Computed values

Compound & Symmetry & Method & Remark & Energy to give off solid Ga [eV per Ga atom] \\
\hline
Rh5Ga2As & Pbam & r²SCAN & the crystal is unstable & 1.41 \\